At the DFT (PBEsol) level, MnFeHfSi2 (I-4m2) shows an average DOS within approximately ±0.4 eV of the Fermi level of 0.682 states/eV per atom, a spin polarisation in the vicinity of the Fermi level of -34.50 % and a maximum spin magnetic moment on a single atom of 1.901 μB. According to DFT (PBEsol), Li substituting for Ag (next to 2 Ag and 10 Pt) in Pt5Ag3 (Cmmm) (8.33% Li-doped) has an average DOS within approximately ±0.4 eV of the Fermi level of 0.840 states/eV per atom. At the HSE06+D3(BJ) level, Sb substituting for Pt (site 4 of 4) in Pt4SSe7 (P3m1) (1 in 12) (remark: doubtful: it relaxed to a cell whose proportions differ from the given one's by over 8%) shows an average DOS within approximately ±0.4 eV of the Fermi level of 0.152 states/eV per atom. According to HSE12s, a neutral Ga vacancy (site 2 of 3) in Ga3BN2P2 (P3m1) (32-atom cell) has an average DOS within approximately ±0.4 eV of the Fermi level of 0.111 states/eV per atom. According to revTPSS, Mg2SeS5 (C2/c) has an average DOS within approximately ±0.4 eV of the Fermi level of 0.378 states/eV per atom. At the AM05 level, Sn substituting for Ti (site 1 of 2) in Ti4BiN2S (P-6m2) (1 in 16) shows an average DOS within approximately ±0.4 eV of the Fermi level of 0.552 states/eV per atom. At the r2SCAN meta-GGA level, a neutral F vacancy (6-fold site) in Rb2PdF5 (P4/mmm) (supercell size: 32 atoms) shows an average DOS within approximately ±0.4 eV of the Fermi level of 0.093 states/eV per atom. According to r2SCAN+SOC, a neutral H interstitial defect in Pt3Cu2Al3 (P4mm) (supercell size: 32 atoms) has an average DOS within approximately ±0.4 eV of the Fermi level of 0.344 states/eV per atom.